Simulation summary

At the r2SCAN level, missing oxygen atom in amorphous Ga-Zn oxide with an Ga-to-Zn atomic ratio of 1:5 (model 7 (150 atoms/cell)) (remark: a learned potential made the glass; not checked against measurements; the RPA puts such levels lower in energy; corrected for the glass's own relaxation) shows an energy separation EC − ET for the +2/0 transition between the lowest-energy sites of the two charge states of -0.30 eV. According to r2SCAN, ZrO2 in the tetragonal P42/nmc structure with Mg replacing 6.25% of the cations, charge-balanced by vacancies on 3.12% of the O sites (epitaxially strained to the (111) plane of the polar phase at +2% biaxial strain, in its own lowest-energy orientation, single Zr30Mg2O62 SQS) (remark: not checked against measurements; the tetragonal cell is distorted, and is tetragonal only on average) has an ε∞ (mean) of 4.88. According to r2SCAN, an In atom (bonded to 6 O; 2.63 Å from the defect) at interstitial H (charge +1; as a hydroxyl; nearest metals Zn at 2.4 Å, In at 2.5 Å, Zn at 2.5 Å, In at 2.6 Å and In at 2.6 Å) in amorphous In-Ga-Zn oxide (In:Ga:Zn = 4:2:3) (remark: not checked against measurements; a learned potential made the glass; without the cell's charged background, about 0.2 eV higher per unit of positive charge; with the core hole its sign may differ) has an In 1s binding energy shift in the initial-state approximation, relative to the In mean in the pristine film of -0.06 eV and a change in the atom's initial-state In 1s binding energy on introducing the defect of 0.29 eV. According to transition-state theory on rev-vdW-DF2//r2SCAN+rVV10, the reaction O-H* + Ru(tmm)(CO)3 → O-Ru(CO)3(tmm·H)* (Ru(tmm)(CO)3 = tricarbonyl(trimethylenemethane)ruthenium) at a full inhibitor layer of (dimethylamino)trimethylsilane (bound by SiMe3(NMe2) + H* → SiC3H9* + C2H7N; 2.5 per nm²), less one molecule per cell, on amorphous HfO2 film surface with an areal OH density of 6.7/nm² (supercell area 1.19 nm², p_gas = 10 Pa) (remark: not checked against measurements; one patch of a glass that a learned potential made; the product can fall back, so it assumes a further step that takes 1 s; with estimated vibrations) has a log10 of the net rate per site in s⁻¹ at 150 °C, ignoring competing reactions of -17.4, a log10 of the net rate per site in s⁻¹ at 250 °C, ignoring competing reactions of -16.1 and a log10 of the net rate per site in s⁻¹ at 350 °C, ignoring competing reactions of -15.9. According to PBE0-D3(BJ)//ωB97X-D3(BJ), the gas-phase dissociative ionization e⁻ + ScCl3(NCMe) → ScCl3 + MeCN⁺ + 2 e⁻ (NCMe: acetonitrile) (remark: not checked against measurements) has a thermodynamic threshold (T = 0 K) of 13.16 eV. At the r2SCAN level, the B-O pair (interstitial B and interstitial O) in Cu in Fm-3m (108-site supercell, 3.86 Å apart, sharing 1 host neighbour, B beside 6 Cu, O beside 6 Cu) shows a change in relaxation volume upon pair formation of 0.0 Å^3, a maximum host-atom displacement of 0.33 Å, a net Bader charge of boron of -0.23 e, a nearest B–Cu separation of 1.90 Å, a net Bader charge of oxygen of -1.15 e and a nearest O–Cu separation of 1.93 Å. According to LC-ωPBE-D3(BJ)/SMD//B3LYP-D4 with no outer waters, [Y(H2O)8]³⁺(aq) + H3SiO4⁻(aq) ⇌ [Y(H3SiO4)(H2O)7]²⁺(aq) + H2O (ligand, in any protonation state: silicate) (remark: the same calculation in ωB97M-V/SMD missed its lab check; the method's mean absolute error on like measurements is 8.8 log units) has a log stability constant (log₁₀ K) at 25 °C of 12.1. At the r2SCAN level, H migration by the interstitial mechanism in Ni3Al in Pm-3m (at the highest saddle for diffusion in three dimensions, H next to 2 Ni and 1 Al) (remark: run without spin, though r2SCAN would give the crystal moments) shows a net Bader charge of hydrogen of -0.43 e and a V_Bader(H) of 3.5 Å^3. According to rev-vdW-DF2, the reaction cyclo[C(CH2CH3)(SiH3)CHCHCHCH]* → (EtCp)* + SiH3* on Si-terminated IrSi(011) (axes b < a < c) (remark: this method missed its lab check; a much lower path may exist; it probably has a faster way to split; further bonds break past the saddle) has a barrier height from the adsorbed reactant to the transition state of 1.40 eV and a saddle-point energy with respect to the gaseous reactant of -0.37 eV. At the r2SCAN+rVV10 level, the removal of one surface atom as GeF4(g) on clean p(2×2)-reconstructed Ge(100) surface with asymmetric (buckled) dimers after uptake of 4.7 F atoms/nm² (1.28 nm² supercell) (remark: not checked against measurements; an upper bound) shows an energy of removal at the most favourable site found, using surface ligands where any are needed of 3.86 eV. According to PBE0-D3(BJ), gaseous NbOBr3 has a μ of 1.16 D, an E_HOMO of -8.99 eV, a computed HOMO-LUMO separation of 5.59 eV, a ZPE correction to the electronic energy of 15.7 kJ mol⁻¹, a standard molar entropy at 298 K of 383 J/(mol K) and a strongest IR band position (harmonic) of 1052 cm-1. According to RPBE, interstitial O at the metastable form of the coincidence interface of Al-terminated θ-CuAl2(001) with N-terminated WC-type TaN(0001) (one solute atom per 1.08 nm², matched at 3:15 surface cells, rotated by 15°, TaN strained by 0.1% and -3.7%) (remark: not checked against measurements; an idealized interface, with no sites tried inside the TaN; the clean interface may be only metastable; a lower structure may exist) has a segregation energy of the most favorable segregation site, with respect to an interstitial site in bulk CuAl2 (negative for binding) of -0.66 eV. At the DD-RSH-CAM level, Sb on Zn's site in ZnTe in F-43m (remark: a lower state may be missing; a further charge may be stable) shows a lowest stable charge state of -3 e. According to CCSD(T)//ωB97X-D3(BJ), the gas-phase dissociative electron attachment e⁻ + Si(SiMe3)Cl2 → Si(SiMe3)Cl + Cl⁻ (remark: not checked against measurements) has a thermodynamic threshold (T = 0 K) of 0.13 eV. At the transition-state theory on r2SCAN+rVV10 level, one CO2 molecule in BPSG dielectric containing three boron and two phosphorus atoms per 14 silicon atoms (represented by Si28B6P4O75) (at the diffusion bottleneck of one supercell, ring containing 8 Si, 1 B, 2 P and 11 O, centred 1.85 Å from the nearest atom of the undistorted network, closest approach C···O 2.52 Å) (remark: not checked against measurements; the glass is a bond-switching model; may hold only below about 10^4 Pa; uncertain by an order of magnitude or more; a real film may be far more permeable) shows a common logarithm of that cell's permeation coefficient in mol/(m s Pa) for a dilute gas at 25 °C of -21.7. At the scalar-relativistic CCSD(T) level, an isolated pair of neutral Cu and Br atoms (lowest electronic state found, relative to the separate atoms) (remark: not checked against measurements) shows an E_int at R = 1.3 Å of 21.95 eV, an E_int at R = 1.4 Å of 12.41 eV, an E_int at R = 1.5 Å of 6.242 eV, an E_int at R = 1.6 Å of 2.277 eV, an E_int at R = 1.8 Å of -1.768 eV and an E_int at R = 2 Å of -3.140 eV.